- Al₅Ni₂Ti(1 0 0) slab (space group I4/mmm, No. 139), thickness t = 5.9 Å: SG4 (remark: doubtful: it includes the strain energy of another functional's geometry) surface energy γ 2.01 J m-2
- In₂PdSc(1 1 0) slab (space group C2/m, No. 12), thickness t = 9.0 Å: HSE12 (remark: doubtful: it includes the strain energy of another functional's geometry) surface energy γ 1.09 J m-2
- Au₄Y(1 1 0) slab (space group C2/m, No. 12), thickness t = 10.6 Å: PET-OMAD-S (machine-learned potential) surface energy γ 1.33 J m-2
- Co₅Ta₄(1 0 0) slab (space group I4/mmm, No. 139), thickness t = 12.0 Å: r2SCAN (remark: doubtful: it includes the strain energy of another functional's geometry) surface energy γ 3.27 J m-2
- MgPt2Si2 (space group C2/m), (010) surface, 6.8 Å film: MACE-MPA-0 (machine-learned potential) surface energy γ 1.60 J m-2
- RhIr₃(1 1 1) slab (space group Pm3̄m, No. 221), thickness t = 13.2 Å: r2SCAN surface energy γ 2.48 J m-2
- BaIrIn2 (space group Cmcm), (001) surface, 12.1 Å film: PBEsol surface energy γ 0.90 J m-2
- half-Heusler NiZrGe(1 1 0) slab, thickness t = 6.2 Å: r2SCAN-L (remark: doubtful: it includes the strain energy of another functional's geometry) surface energy γ 2.12 J m-2
- AlLa₂Mg(1 1 0) slab (space group Fm3̄m, No. 225), thickness t = 10.8 Å: r2SCAN surface energy γ 0.85 J m-2
- MoWC(1 0 0) slab (space group Pca2₁, No. 29), thickness t = 9.0 Å: r2SCAN surface energy γ 3.13 J m-2
- Cu4Zn5 (space group I4/mmm), (110) surface, 11.2 Å film: r2SCAN+D4 (remark: doubtful: it includes the strain energy of another functional's geometry) surface energy γ 1.51 J m-2
- In₃AgPt₂Y₃(101̄0) slab (space group P6̄2m, No. 189), thickness t = 20.0 Å: LDA (remark: doubtful: it includes the strain energy of another functional's geometry) surface energy γ 1.63 J m-2
- W₃Nb₂Ta(1 0 1) slab (space group P4/mmm, No. 123), thickness t = 12.2 Å: SevenNet-l3i5 (machine-learned potential) surface energy γ 3.63 J m-2
- AgTaHf(0 0 1) slab (space group P4/nmm, No. 129), thickness t = 9.6 Å: HSE06 (remark: doubtful: it includes the strain energy of another functional's geometry) surface energy γ 3.51 J m-2
- Au₂Pd₆Zr(1 0 0) slab (space group C2/m, No. 12), thickness t = 16.8 Å: HSE06 (remark: doubtful: it includes the strain energy of another functional's geometry) surface energy γ 1.49 J m-2
- Mn₂CrC(1 1 0) slab (space group Cmcm, No. 63), thickness t = 12.6 Å: r2SCAN (remark: doubtful) surface energy γ 2.03 J m-2